{"formula": "cubic Ca6FNSiSn", "sg": "F-43m", "xc": "PET-MAD-S 1.6 (machine-learned potential)", "bulk modulus [GPa]": 50}
{"formula": "trigonal AlB2InN4", "sg": "P3m1", "xc": "GGA-PBEsol", "min. optical phonon freq. at Γ (imag. as negative) [cm⁻¹]": 80.37, "photon energy at which the absorption coefficient reaches 10 μm⁻¹ [eV]": 3.192, "R(589 nm) [%]": 19.93, "real part of the complex refractive index at 589 nm": 2.607, "absorption index k at 589 nm": 0.117, "real part of the complex refractive index at 193 nm": 2.635}
{"formula": "cubic intermetallic ErZrCo2", "sg": "Fm-3m", "case": "-3% biaxial strain in the (110) plane", "xc": "HISS", "theoretical VBM–CBM gap [eV]": 0.00}
{"formula": "rhombohedral CGe5Si8", "sg": "R3m", "case": "-3% biaxial strain in the (0001) plane, other dimensions held", "xc": "r²SCAN", "mean nearest-neighbor separation [angstrom]": 2.252, "minimum first-shell distance around Si [angstrom]": 2.199, "longest center-to-vertex distance in the Si coordination polyhedron [angstrom]": 2.367}
{"formula": "tetragonal Al2IrMn2PtRu2", "sg": "P-4m2", "xc": "GGA-PBEsol", "ΔEf [eV/atom]": -0.48}
{"formula": "SnSSe", "sg": "P63mc", "case": "+3% biaxial strain in the (0001) plane", "xc": "r2SCAN+D3(BJ)", "min. optical phonon freq. at Γ (imag. as negative) [cm⁻¹]": 25.38}
{"formula": "tetragonal rubidium tin telluride RbSnTe2", "sg": "I4/mcm", "xc": "r²SCAN", "ΔEf [eV/atom]": -0.67}
{"formula": "hexagonal AgCuLi3Y3Zn", "sg": "P-6", "xc": "PET-OMat-S (machine-learned potential)", "elastic stiffness coefficient c44 [GPa]": 16.81, "Poisson's ratio (Voigt–Reuss–Hill average)": 0.421, "longitudinal sound velocity vl (polycrystalline) [km/s]": 3.366, "polycrystalline shear wave velocity [km/s]": 1.245, "Debye temperature from elastic constants [K]": 151.6}
{"formula": "SrPd3Cu2", "sg": "P6/mmm", "case": "on the lattice of SrPd3Au2", "xc": "r²SCAN", "R(589 nm) [%]": 59.03, "real part of the complex refractive index at 589 nm": 2.499, "absorption index k at 589 nm": 3.487, "real part of the complex refractive index at 193 nm": 0.948, "absorption index k at 193 nm": 1.319}
{"formula": "tetragonal FLiPbSe", "sg": "P4/nmm", "xc": "PET-MAD-S 1.6 (machine-learned potential)", "elastic stiffness coefficient c44 [GPa]": 15.99, "Poisson's ratio (Voigt–Reuss–Hill average)": 0.318, "longitudinal sound velocity vl (polycrystalline) [km/s]": 3.343, "polycrystalline shear wave velocity [km/s]": 1.726, "Debye temperature from elastic constants [K]": 214.7}
{"formula": "C9H8ClNO3", "sg": "P-1", "case": "at 3 GPa", "xc": "evGW0@r2SCAN", "theoretical VBM–CBM gap [eV]": 5.36}
{"formula": "orthorhombic calcium cerium selenide CaCe3Se4", "sg": "Cmmm", "xc": "HSE", "theoretical VBM–CBM gap [eV]": 0.00}
{"formula": "monoclinic C5Ge7Si4", "sg": "Pm", "xc": "r²SCAN", "average distance from the Si site to the atoms in its nearest-neighbour shell [angstrom]": 2.645}
{"formula": "USb2", "sg": "P4/nmm", "xc": "MS1", "magnetic moment [μ_B/atom]": 0.00}
{"formula": "cubic magnesium zinc carbide MgZnC", "sg": "P-43m", "xc": "r²SCAN", "ΔEf [eV/atom]": 0.32}
{"formula": "monoclinic iron palladium platinum telluride Fe2PdPtTe8", "sg": "C2/m", "xc": "GGA-PBEsol", "N(E) within ~0.4 eV of EF [states/eV per atom]": 0.706, "spin polarization near EF [%]": -32.63, "largest local magnetic moment (spin contribution) [Bohr magnetons]": 0.739}
{"formula": "tetragonal BCuHgSe4Zn", "sg": "I-4", "case": "-0.5% uniaxial strain along [100]", "xc": "r²SCAN", "average volume per atom [Å^3/atom]": 20.9}
{"formula": "graphite (C)", "sg": "P63/mmc", "case": "+0.75% uniaxial strain along [1-100]", "xc": "r2SCAN+rVV10", "mean lateral strain ε_lat [%]": -0.022}
{"formula": "monoclinic Ag2LaSSbTe3", "sg": "Pm", "xc": "r²SCAN", "average volume per atom [Å^3/atom]": 28.9}
{"formula": "orthorhombic Cd2Mg2SeTe3", "sg": "Amm2", "xc": "r²SCAN", "ΔEf [eV/atom]": -0.87}
{"formula": "AlB2N2Sb", "sg": "P3m1", "case": "on the lattice of AlB2N2As", "xc": "r²SCAN", "mean nearest-neighbor separation [angstrom]": 1.746, "average Sb-site bond length (4 nearest neighbors) [angstrom]": 2.111}
{"formula": "monoclinic intermetallic Mg2PdAu3Zn10", "sg": "Cm", "xc": "r²SCAN", "N(E) within ~0.4 eV of EF [states/eV per atom]": 0.268}
{"formula": "inverse perovskite InNTi3", "case": "-2.4% uniaxial strain along [001]", "xc": "MS-PBEl", "average volume per atom [Å^3/atom]": 14.8}
{"formula": "hexagonal MnTe2 (manganese ditelluride)", "sg": "P6_3mc", "case": "on the lattice of TiTe2", "xc": "HSE", "theoretical VBM–CBM gap [eV]": 0.00}